Simulation summary

Compound, System, Method, Remark, Result
amorphous indium zinc oxide with an atomic In:Zn ratio of 1:1, "O atom (bonded to 1 In and 3 Zn; 3.73 Å from the defect) at interstitial H (charge +1; as a hydroxyl; nearest metals Zn at 2.3 Å, Zn at 2.3 Å, Zn at 2.6 Å, Zn at 2.9 Å and In at 3.0 Å)", LAK on r2SCAN geometries, such values missed their lab check; a learned potential made the glass, quadrupole coupling C_Q of ¹⁷O 2.30 MHz
the aqueous oxidation of the Si-Si bond of SiH(OSiH3)(SiH3)-SiH3 (a cluster model of silicon's native oxide) by H2O2 with HCl, "3 further explicit waters, etchant at 1 mol/L, its parts already together, one-step oxidation", ωB97M-V/C-PCM//B3LYP-D4, this method missed its lab check, "Gibbs energy barrier at 25 °C (largest rise from the reactants or any minimum reached first) 119.1 kJ/mol; log10 of the Eyring rate per bond in s⁻¹ (25 °C, 1 mol/L of preassociated etchant) -8.1"
amorphous indium gallium oxide with an atomic In:Ga ratio of 1:5, hydroxyl's H at interstitial H (charge -1; with two electrons trapped on metals), DFT-r2SCAN, "such values missed their lab check, which had only other elements; a learned potential made the glass; some sites may ionize in a larger cell; some sites aren't minima in HSE06; most sites include a lasting rearrangement of the glass; most sites are probably less stable than at charge +1", size of the quadrupole coupling C_Q of ²H (mean over the 12 sites where its O is bonded to 1 In and 1 Ga) 0.245 MHz; size of the quadrupole coupling C_Q of ²H (mean over the 3 sites where its O is bonded to 1 In and 2 Ga) 0.282 MHz
hydroxylated (001) surface of anatase TiO₂ with 4.7 terminal OH groups per nm², "C atom (bonded to H and 2 C; one of 5 alike) of intact adsorbed aniline, coverage 0.78 per nm²", PBEsol ΔSCF on r2SCAN+rVV10 geometries, not checked against measurements; the real surface's full reconstruction is left out, "core-level C 1s binding-energy shift (relative to C bonded to H and 2 C in gaseous aniline, a mean over 5 such atoms) -0.06 eV"